First-principles data

calcium metagermanate wollastonite, Si atom occupying a Ge lattice site (site 2 of 3), 1 in 6
functional: DFT (PBEsol)
substitution energy: -3.6 eV